Calculated properties

r2SCANh run on rhombohedral KNa2Au3P2 [R-3m], As(P), substitution level 1/16 finished: calculated max. energy gap near E_F = 0.990 eV, calculated energy separation between the highest filled and lowest empty states = 0.990 eV
PBEsol run on ScInTe2, (10-10) film, about 11 Å thick (on the ordered crystal's own axes), with Au for the outermost In finished: average nearest-neighbor distance ⟨d_NN⟩ = 2.825 Å, thickness t measured between outermost atomic centres = 9.856 Å, d_NN between a substituted site and the rest of the film = 2.736 Å
PBEsol run on ZrMn2Pd9 [P4/mmm] finished: electronic density of states near the Fermi level (within about 0.4 eV) = 0.741 states/eV per atom, spin polarisation of the electronic states near the Fermi level = 12.16 %, largest atomic spin magnetic moment = 3.873 Bohr magnetons
PET-MAD-S 1.6 (machine-learned potential) run on monoclinic AgHg2InSe3S [Cm] finished: transverse elastic wave velocity in the polycrystal = 1.361 km s⁻¹, θ_D from elastic constants = 150.8 K
PBEsol+DMFT run on MnFeGe [P31m], Si substituting for Ge (next to 6 Fe and 3 Mn), 1 in 9 finished: maximum long-time d-shell magnetic moment in the paramagnetic phase = 3.108 Bohr magnetons, largest instantaneous d-shell magnetic moment = 3.351 Bohr magnetons
r2SCAN+rVV10 run on NbWTe4 [Cm] (remark: doubtful: it includes the strain energy of another functional's geometry) finished: formation energy = -0.29 eV atom⁻¹
r2SCAN run on BeCd2Zn5Te8 [R3m], neutral Te-on-Cd antisite (site 2 of 2), 48-atom cell, from the pure elements finished: ΔE_f = 2.90 eV
PBEsol run on Fe4PtNi [Pmmm], (110) surface, 6.2 Å film (remark: doubtful) finished: surface energy σ = 2.29 J m⁻²
HSE06 run on Pb2HfNbO6 [Fm-3m] (remark: doubtful: it includes the strain energy of another functional's geometry) finished: formation energy = -2.30 eV atom⁻¹
AM05 run on Fe4PtPd [F-43m] (remark: doubtful: it includes the strain energy of another functional's geometry) finished: formation energy = -0.04 eV atom⁻¹
PBEsol run on tetragonal EuRu2Si2 [I4/mmm] finished: V/N = 16.9 Å3/atom
PBEsol run on triclinic MgAuF5 [P-1], neutral Mg(i), 28 atoms per supercell, pure elements as reference finished: ΔE_f = -4.84 eV
r2SCAN run on (010) monoclinic HgZnSSe surface [Pm], 10.1 Å thick layer finished: electron affinity = 4.35 eV
HSE06 run on cubic SrTiO3 [Pm-3m], Ge(Ti), substitution level 1/8 finished: calculated max. energy gap near E_F = 3.382 eV, calculated energy separation between the highest filled and lowest empty states = 3.382 eV [lab value: undoped SrTiO3 (cubic perovskite, Pm-3m): band gap = 3.25 eV]
HSE12s+SOC run on tetragonal BaCuN [P42/mmc] finished: calculated max. energy gap near E_F = 0.260 eV, calculated energy separation between the highest filled and lowest empty states = 0.260 eV
PBEsol run on Nb5W4Al [P4/mmm], (101) surface, 12.7 Å film finished: surface energy σ = 3.27 J m⁻²